Calculated properties

LaY2LuO6 (11-20) surface [P3m1, no. 156], 5.5 Å film
functional: SevenNet-l3i5 (machine-learned potential)
surface energy σ: 1.18 J m-2

In2BPSb2 [P3m1], (11-20) surface, 8.4 Å film
functional: GGA-PBE
surface energy σ: 0.26 J m-2